Computed values

At the rev-vdW-DF2 level, CH adsorbed on Si-terminated tetragonal WSi2(112) precovered with 14.5 Si per nm² (1.24 nm² cell) (remark: the search may have missed a lower arrangement of the layer) shows a net Bader charge on the adsorbate of -1.91 e, a work function change on adsorption of -0.14 eV and a highest harmonic wavenumber of the adsorbate of 2910 cm-1.
According to rev-vdW-DF2, Al(CH3)2Cl on the Al-terminated RuAl(100) surface with a precoverage of 2.5 EtCp per nm² (1.61 nm² surface supercell) (remark: the search may have missed a lower arrangement of the layer) has a net Bader charge on the adsorbate of -0.38 e, a work function change on adsorption of 0.17 eV and a highest harmonic wavenumber of the adsorbate of 3049 cm-1.
According to rev-vdW-DF2, COOH adsorbed on the (321) face of molybdenum already covered with 2.4 cyclopentadienyl ligands per square nanometer (1.67 nm² surface supercell) (remark: the layer has a lower arrangement that the search missed) has a net Bader charge on the adsorbate of -0.92 e, a work function change on adsorption of 0.14 eV and a highest harmonic wavenumber of the adsorbate of 3520 cm-1.
At the rev-vdW-DF2 level, CH3CH2O adsorbed on CH2CHCH2-precovered Ru(0001) with 2.9 CH2CHCH2 per nm² (1.02 nm² surface supercell) shows a net Bader charge on the adsorbate of -0.52 e, a work function change on adsorption of -0.27 eV and a highest harmonic wavenumber of the adsorbate of 3012 cm-1.
According to r²SCAN+rVV10, HfCp(NMe2)3 adsorbed on GaN(0001), with NH2 on three in four of the top Ga atoms and NH3 on the rest (non-dissociative adsorption, θ = 0.95 nm⁻²) (remark: the slab has an unscreened polarization field) has a net Bader charge on the adsorbate of -0.01 e and a vacuum level shift on adsorption of -0.09 eV.
At the rev-vdW-DF2 level, Rh(CH2CHCH2)(CO)2* on H-precovered Rh(111), 9.9 H nm⁻² (1.01 nm² surface supercell) shows a net Bader charge on the adsorbate of -0.07 e, a work function change on adsorption of -0.62 eV and a highest harmonic wavenumber of the adsorbate of 3126 cm-1.
At the rev-vdW-DF2 level, Hf(CH3O)(MeCp) adsorbed on Si-terminated HfSi(210) (axes b < c < a) shows a net Bader charge on the adsorbate of 0.27 e, a work function change on adsorption (one adsorbate per 1.07 nm²) of -1.07 eV and a highest harmonic wavenumber of the adsorbate of 3143 cm-1.
According to r²SCAN+rVV10, GeH4 adsorbed on bare InP(110) (coverage 0.68 per nm², intact) has a net Bader charge on the adsorbate of 0.02 e and a vacuum level shift on adsorption of -0.25 eV.
According to rev-vdW-DF2, SiH3 adsorbed on Ru/Si-terminated CsCl-type RuSi(110) precovered with 14.4 Si per nm² (0.97 nm² surface supercell) (remark: the surface itself rearranges) has a net Bader charge on the adsorbate of 0.03 e, a work function change on adsorption of 0.15 eV and a highest harmonic wavenumber of the adsorbate of 2145 cm-1.
According to rev-vdW-DF2, NiCl2 adsorbed on the CH3-precovered (5.2 nm⁻²), Ni/Si-terminated NiSi(111) surface (1.16 nm² surface supercell) (remark: the layer rearranges into a higher form than its reference, and a lower one may exist; it may split as it lands) has a net Bader charge on the adsorbate of -1.15 e, a work function change on adsorption of 0.30 eV and a highest harmonic wavenumber of the adsorbate of 298 cm-1.
At the rev-vdW-DF2 level, HCN on Si-terminated NbSi2(10-12) with 3.9 Cl atoms per nm² preadsorbed (1.53 nm² surface supercell) shows a net Bader charge on the adsorbate of -2.19 e, a work function change on adsorption of 0.14 eV and a highest harmonic wavenumber of the adsorbate of 3035 cm-1.